DFT results

* dissociation of adsorbed MoO2Br2 into adsorbed MoOBr2 and O on O-precovered Mo(321) (10.8 O atoms per nm²), simulation cell of 1.11 nm² in the surface plane: RPBE//rev-vdW-DF2 (remark: the barrier may be too high, as the path starts above the reactants' lowest state; the saddle has no imaginary mode on a rigid slab; the surface itself rearranges; the layer rearranges into a higher form than its reference, and a lower one may exist) TS energy vs. gas-phase reactant -0.18 eV, transition-state energy relative to that on the clean surface, both referenced to the gas phase 4.01 eV